First-principles data

elementary step CHCHC(C)O* + * → CCHC(C)O* + H* on Ru(101̄5) by harmonic transition-state theory on optB88-vdW//rev-vdW-DF2 (remark: the same calculation in rev-vdW-DF2 missed its lab check on barriers) → log10 k_fwd (s⁻¹) at 200 °C 10.7, log10 k_fwd (s⁻¹) at 300 °C 11.2, log10 k_fwd (s⁻¹) at 400 °C 11.6, log10 of the reverse reaction rate per site in s⁻¹ at unit coverages and 300 °C 7.4
gaseous GaMe2(NH3)⁻, singlet, in loosely held pieces, anion of: amminedimethylgallium by ωB97X-D3(BJ) → Hirshfeld charge q(Ga) -0.21 e
amorphous InGaZnO4 (cooled at 270 K/ps), O atom (bonded to 1 In and 3 Zn at 1.89 to 2.14 Å), defect-free, quenched sample 4 by r2SCAN (remark: such values missed their lab check; a learned potential made the glass; the sign means little, as η is near 1) → ¹⁷O C_Q -1.37 MHz, electric-field-gradient (EFG) asymmetry η 0.94
AlMe2Cl adsorbed on α-quartz SiO2(0001) with 9.7 F per nm², not dissociated, surface concentration 0.70E14 cm-2 by CCSD(T)-corrected RPA+rSE//r2SCAN+rVV10 (remark: not checked against measurements; counts from the monomer, though the vapour can be largely dimers; at best metastable, as a reacted form is lower in r2SCAN+rVV10) → Ead (negative values indicate attraction to the surface) -0.47 eV
gaseous SnH2I2, name: dihydridodiiodotin by B2GP-PLYP-D3(BJ)//ωB97X-D3(BJ) (remark: not checked against measurements) → vertical ionization potential 9.34 eV, adiabatic IP 9.02 eV, AEA 1.72 eV
one K atom on free-standing monolayer graphene with a single-hexagon pore of six missing atoms, at its landing site by r2SCAN+rVV10 (remark: this method missed its lab check) → atom-to-midplane distance of the sheet 0.99 Å
amorphous HfO2 with 6.7 OH per nm², tetrakis(tert-butoxo)hafnium adsorbed on a full inhibitor layer of acetic acid (bound by AcOH + OH* → C2H3O2* + H2O; 6.7 per nm²), 1.19 nm² cell by transition-state theory on optB88-vdW//r2SCAN+rVV10 (remark: not checked against measurements; crowded by its periodic images; one patch of a glass that a learned potential made; with estimated vibrations) → Arrhenius desorption activation energy of the intact molecule at 250 °C 1.59 eV, log10 of the molecular desorption rate constant in s⁻¹ at 150 °C 6.2, log10 of the molecular desorption rate constant in s⁻¹ at 250 °C 9.9, log10 of the molecular desorption rate constant in s⁻¹ at 350 °C 12.3
amorphous mixed oxide of indium, gallium and zinc in the atomic proportions 1:2:1, O atom (bonded to 2 Ga and 1 Zn; 2.57 Å from the defect) at interstitial H (charge +1; as a hydroxyl; nearest metals Zn at 2.4 Å, In at 2.6 Å, In at 2.6 Å, Ga at 2.9 Å and Ga at 3.0 Å) by r2SCAN (remark: such values missed their lab check; a learned potential made the glass) → ¹⁷O C_Q 4.96 MHz, electric-field-gradient (EFG) asymmetry η 0.16
porous organosilica glass (SiCOH) with Me/Si = 2/3 (simulation cell: Si₂₇C₁₈O₄₅H₅₄), reaction Si-CH3 + H2 → Si-H + CH4 of one molecule with one Si-CH3 bond, for one 1.83 Å Si–C bond selected for low product energy, attacked Si coordinated by 3 O and 1 C, leaving C by 3 H and 1 Si, at 110°, 110° and 111° to the breaking bond by transition-state theory on r2SCAN+rVV10 (remark: not checked against measurements; the glass is a bond-switching model; other bonds change too; no tunnelling or back reaction) → pre-exponential factor including the ZPE term at 900 °C (log10 of the value in s⁻¹) 11.5
Si₀.₅Ge₀.₅(100)-(2×1) with one H per dimer atom, etch step (*Ge)2(*GeH)SiF + HF(g) → (*Ge)2SiF2 + *GeH2 (HF breaking the Si-Ge dimer bond), Si site with initial d(Si–F) = 1.61 Å and d(Si–Ge) = 2.38, 2.39, 2.45 Å, 1.22 nm² supercell by RPBE//r2SCAN+rVV10 (remark: r2SCAN+rVV10 missed its lab check on barriers; one random arrangement of the alloy) → intrinsic activation energy (relative to the adsorbed reactant) 1.38 eV, energy of the TS referenced to the separated reactants 1.32 eV, energy barrier for the back reaction 2.19 eV
amorphous mixed oxide of indium, gallium and zinc in the atomic proportions 1:3:6, O atom (neighbours Ga at 1.85 Å (which has 4 O), Ga at 1.86 Å (3 O), Zn at 2.07 Å (5 O); 3.06 Å from the defect) at an O vacancy (charge +1; the missing O was bonded to 2 Ga and 1 Zn; nearest metals Ga at 1.1 Å, Ga at 2.1 Å, Zn at 2.4 Å, Zn at 3.1 Å and Zn at 3.6 Å) by LAK on r2SCAN geometries (remark: not checked against measurements; a learned potential made the glass; this form is never the stable one in HSE06) → isotropic hyperfine interaction constant of the ¹⁷O nucleus -39.1 MHz, ¹⁷O hyperfine principal value (smallest in magnitude) -23.7 MHz, ¹⁷O hyperfine principal value (intermediate in magnitude) -24.5 MHz, ¹⁷O hyperfine tensor eigenvalue of greatest magnitude -69.2 MHz
β-Si3N4(0001) with 6.0 NH2 and 6.0 NH per nm², Al atom (in C2H6Al; bonded to 2 C, and to 3 N of the surface) of the adsorbed product of the step N-H* + AlMe3 → N-AlMe2* + CH4, coverage 0.67 per nm² by r2SCAN ΔSCF on r2SCAN+rVV10 geometries (remark: its lab check passed, but had no case like this; its calibration, in a metal, may not carry over; the product may have lower forms) → Al 2p3/2 BE (vs. E_vac of the adsorbate-free surface, one-point calibration to experiment) 76.68 eV
zinc-blende GaAs, Li at the Ga position, defects of charge -2 at 1 × 10²⁰ cm⁻³, no scattering by free electrons or holes by PBEsol (partly with r2SCAN force constants) + T-matrix and Boltzmann transport (remark: the same calculation in r2SCAN missed its lab check on dopants that give free carriers; the change in the bonds probably reaches beyond the atoms calculated; from a small supercell, whose images affect the defect strongly) → average defect scattering rate of 0.5 THz phonons from mass contrast alone 0.011 ns⁻¹, average defect scattering rate of 1 THz phonons from mass contrast alone 0.19 ns⁻¹, average defect scattering rate of 1.5 THz phonons from mass contrast alone 1.3 ns⁻¹, average defect scattering rate of 2 THz phonons from mass contrast alone 6.9 ns⁻¹, average defect scattering rate of 3 THz phonons from mass contrast alone 40 ns⁻¹, average defect scattering rate of 4 THz phonons from mass contrast alone 10 ns⁻¹
amorphous ZrF₄, reaction Zr(hfac)2* + 2 F* → Zr vacancy + ZrF2(hfac)2(g) at a top Zr atom (originally bonded to 6 F), surface unit cell of 1.39 nm² by r2SCAN+rVV10 (remark: not checked against measurements; crowded by its periodic images; one site of one small amorphous model) → E_des of the etch product 3.44 eV
Si(100)-(2×1), with one H on each dimer atom, reaction Si-H* + Si2Cl6 → Si-Cl* + SiH(SiCl3)Cl2, 1.18 nm² cell, gas at 10 Pa by transition-state theory on optB88-vdW//r2SCAN+rVV10 (remark: r2SCAN+rVV10 missed its lab check on sticking probabilities) → lg(r_net / s⁻¹) per site, competing pathways excluded, T = 150 °C -10.4, lg(r_net / s⁻¹) per site, competing pathways excluded, T = 250 °C -8.6, lg(r_net / s⁻¹) per site, competing pathways excluded, T = 350 °C -7.3, lg(r_net / s⁻¹) per site, competing pathways excluded, T = 450 °C -6.3
elementary step CH₃CH(CH₂)NC(CH₂)NC(CH₃)CH₃* → CH₃CH(CH₂)NC(CH₂)N* + CH₃CCH₃* on NiSi(111) with mixed Ni/Si termination by RPBE//rev-vdW-DF2 (remark: the surface itself rearranges) → transition-state energy relative to the adsorbed reactant 0.66 eV
W segregated to the Σ11 (113)[11̄0] symmetric tilt GB in face-centred cubic Ir, number of solute atoms per unit GB area = 1.17 nm⁻² by PBEsol (remark: the same calculation in r2SCAN missed its lab check) → segregation energy at the most stable site, relative to the most stable site in bulk Ir (negative = bound) -0.06 eV
aqueous conversion of [Ce(NH3)(H2O)8]³⁺ (capped square antiprismatic, doublet) to [Ce(NH3)(H2O)7]³⁺ (square antiprismatic, doublet), water gained or lost referenced to the liquid by ωB97M-V/SMD//B3LYP-D4 with 12 explicit outer waters and a learned potential's vibrations (remark: not checked against measurements; unsure by about 10 kJ/mol) → standard free energy change ΔG° at 25 °C 7.0 kJ mol⁻¹
amorphous mixed oxide of indium, gallium and zinc in the atomic proportions 1:3:2, Ga atom (neighbours O at 1.78, 1.81 and 1.83 Å; nearest metal In at 2.95 Å; 3.72 Å from the defect) at an O vacancy holding one H (charge 0; as H on metal; the missing O was bonded to 1 In, 1 Ga and 1 Zn; nearest metals Zn at 1.9 Å, In at 2.2 Å, Ga at 2.9 Å, Zn at 3.3 Å and Zn at 3.7 Å) by r2SCAN (remark: a learned potential made the glass; this form is never the stable one in HSE06) → s-projected atomic spin population (PAW sphere) 0.029 electrons, atomic p spin population (PAW sphere) 0.065 electrons, local d spin magnetization in the PAW sphere 0.017 electrons
hydroxylated monoclinic ZrO2(-111), with 4.5 bridging OH per nm², reaction O-H* + MoCl5 → O-MoCl4* + HCl at a full inhibitor layer of acetylacetone (enol) (bound by Hacac + OH* → C5H7O2* + H2O; 3.0 per nm²), less one molecule per cell,, 1.33 nm² cell by optB88-vdW//r2SCAN+rVV10 (remark: not checked against measurements; from a constrained structure, not a true saddle; the reference layer relaxed to a lower form; the top may be a constrained point on the way into the layer) → transition-state energy referenced to the reactants at infinite separation -0.42 eV, change in transition-state energy due to the inhibitor (inhibited − uninhibited, most favorable site on each) 1.46 eV
Nb₃Cl₈ (P3̄m1, No. 164) by r2SCAN+rVV10//rev-vdW-DF2 (remark: not checked against measurements; open d shells are described poorly without a U) → Gibbs energy of formation, harmonic approximation, 200 °C, Cl₂ pressure 1 bar, from solid Nb -1.332 eV per atom, Gibbs energy of formation, harmonic approximation, 300 °C, Cl₂ pressure 1 bar, from solid Nb -1.269 eV per atom, Gibbs energy of formation, harmonic approximation, 400 °C, Cl₂ pressure 1 bar, from solid Nb -1.207 eV per atom
aqueous cleavage of the Si-N bond of Si(NHSiH3)2(OH)-NHSiH3 (a cluster model of silicon nitride) by water (helped by NH4⁺), plus 3 explicit H2O, etchant conc. 1 M, proceeding associatively by LC-ωPBE-D3(BJ)/SMD//B3LYP-D4 (remark: this method missed its lab check) → Gibbs free energy of the reactant complex relative to the separated reactants at 25 °C 26.3 kJ mol⁻¹, Gibbs free energy of the first transition state (Si-O bond formation and H transfer) relative to the separated reactants at 25 °C 88.7 kJ mol⁻¹, free energy of intermediate 1 (adduct) at 25 °C with respect to the separated reactants 41.3 kJ mol⁻¹, Gibbs free energy of the second intermediate (adduct) relative to the separated reactants at 25 °C 38.7 kJ mol⁻¹, product-complex free energy at 25 °C, referenced to the free reactants -6.2 kJ mol⁻¹
an extra H atom in amorphous Ti60Ni40, mean over cells, without zero-point energy by PBEsol on rescaled r2SCAN geometries (remark: the same calculation in r2SCAN missed its lab check on diffusion barriers; for H in metallic glasses such barriers are mostly above the measured ones; a learned potential made the glass) → activation energy for permeation per atom relative to H₂ gas -0.27 eV, diffusion activation energy ED 0.62 eV
Cu (Fm3̄m, No. 225), substitutional Mg-Cl pair (both on Cu sites), supercell with 108 lattice sites by PBEsol on rescaled r2SCAN geometries (remark: the same calculation in r2SCAN missed its lab check on indium's pairs in Cu and Ag) → maximum binding energy among the configurations examined (attraction positive) 0.216 eV